First-principles data

orthorhombic magnesium cadmium sulfide Mg2CdS3 in Cmc2_1 | r²SCAN+rVV10 | total (electronic + ionic) dielectric constant 7.0
monoclinic zinc zirconium niobium oxide ZnZrNb2O8 in C2/c | hybrid DFT (HSE06) | total (electronic + ionic) dielectric constant 26.2